| Compound | Symmetry | Theory | Result |
|---|---|---|---|
| YPdGe2 | C2/m | vdW-DF3-opt1 | N(E) within ~0.4 eV of EF 0.355 states/eV per atom |
| Ba2Sn3O8 | C2/m | N12 | hole effective mass (harmonic mean over directions) 2.325 m_e |